DFT results

Mg2HgZnS4 [P3m1], (11-20) surface, 9.9 Å film; SG4; EA 3.86 eV
Bi3AsS3 [P21/m]; HSE06; computed widest band gap in the vicinity of the Fermi level 0.855 eV; computed electronic gap between occupied and empty levels 0.855 eV
MnNi3S4 [P-43m, no. 215]; HSE06; DOS near EF (about ±0.4 eV) 0.367 states/eV per atom
Cd2Hg2Mg3Zn3Se10 [Pm]; vdW-DF3-opt2 (remark: doubtful: it includes the strain energy of another functional's geometry); heat of formation -0.74 eV/atom